Calculated properties

O vacancy near the amorphous Al2O3/amorphous InGaZn4O7 interface (2.2 Å from interface 1 in a-InGaZn4O7, coordinated by 4 Zn) was studied in HSE06 (remark: one site in one model; shallow levels aren't counted; a lower structure may be missing), where its thermodynamically stable charge state with E_F at the valence band maximum of amorphous InGaZn4O7 equals 2 e and its equilibrium defect charge in the n-type limit, E_F = E_C of amorphous InGaZn4O7 equals 0.00 e.